When the (211) twin boundary of C11b WSi$_2$ with an interstitial B atom (1 solute atom per 0.85 nm²) is calculated with PBEsol (remark: not checked against measurements), the E$_{seg}$,min (bulk interstitial reference in WSi$_2$, negative = bound) is -1.85 eV.